Within r²SCAN+rVV10, the reaction ethanedithiol → C2H5S2* + H* (by C-H scission; ethanedithiol = 1,2-ethanedithiol) on bare (0001) face of ruthenium (1.01 nm² cell) is found to have an atoms-in-molecules (AIM) charge of the reacting Ru atom at the transition state of 0.07 e, an atoms-in-molecules (AIM) charge of the reacting C atom at the transition state of -0.22 e and an atoms-in-molecules (AIM) charge of the reacting H atom at the transition state of 0.01 e.